Zn2HgCdTeSe3 (Cm) by r²SCAN+D4 (remark: doubtful: it includes the strain energy of another functional's geometry) → enthalpy of mixing ΔH_mix from the Cm end members CdHgZn2Te4 and CdHgZn2Se4 1.451 meV/atom